Simulation summary

GGA-PBEsol predicts that TiRuRhIn (F$\bar{4}$3m, #216) has a ΔH$_f$ of -0.57 eV atom⁻¹.
at 0 K, r²SCAN predicts that NaPbF$_3$ (R3c, #161) has a maximum r$_{ij}$^S of 9.83 pm/V, a maximum clamped EO figure of merit n³r/ε$_r$ (ε$_r$ in the field direction) of 3.15 pm/V and a clamped Pockels figure of merit n³r maximised over direction of 43.9 pm/V.
GGA-PBEsol predicts that Rb$_2$CdIn$_4$As (Pmmn, #59) has a density ρ of 5.69 g cm⁻³ and an electronic density of states at the Fermi level N(E$_F$) of 0.23 per eV per atom.
r²SCAN gives RbGaSn$_2$O$_6$ (C2/m, #12) a mean atomic volume of 14.3 Å³/atom.
r²SCAN+rVV10 gives Y$_2$PdTe$_2$ (P$\bar{3}$m1, #164) a mean atomic volume of 31.9 Å³/atom.
r²SCAN predicts that La4OsBr4 (C2/c) has a mean atomic volume of 33.9 Å³/atom.
r²SCAN gives Ca$_2$LuO$_2$N (I4/mmm, #139) a calculated bandgap of 1.27 eV.
r²SCAN+rVV10 gives NaLuOsH$_6$ (F$\bar{4}$3m, #216) a density ρ of 8.01 g cm⁻³, a decomposition energy (negative if stable) of -97 meV per atom and a cohesive energy E$_c$ of 3.72 eV atom⁻¹.
r²SCAN predicts that Sc$_4$Ir$_7$Si$_6$ (Im$\bar{3}$m, #229) has a ΔH$_f$ of -1.13 eV atom⁻¹.
r²SCAN predicts that Rb2PbSnH2 (R3m) has a mean atomic volume of 30.9 Å³/atom.
r²SCAN predicts that SrSc$_2$Se$_4$ (P2/m, #10) has an ε$_∞$ of 6.51.
r²SCAN with spin-orbit coupling gives mercuric peroxide (C2/m, #12) an E$_{inv}$ (r2SCAN, negative for inverted bands) of 1.67 eV.